According to PBEsol, Reuss's bound at 300 K, RbB6 (rubidium hexaboride) [#221] has a PBEsol Reuss bulk modulus KR at 300 K of 132 GPa.